Computed values

interstitial H near the interface of SiO2 with the ±c faces of 4H-SiC, 1.0 Å into the 4H-SiC from interface 1, the Si face, (0001), of 4H-SiC against SiO2, bonded to 1 C + 1 Si at charge +1, bonded to 3 Si at charge -1 by DFT-HSE06 (remark: one site in one model; its depth differs with its charge; this method missed its lab check) → defect level (+1/-1) above EV of 4H-SiC 1.88 eV, EC − ε(+1/-1) of 4H-SiC 1.25 eV, (+1/-1) charge transition level above the VBM of amorphous SiO2 4.05 eV, CTL (+1/-1) depth below the a-SiO2 CBM 3.42 eV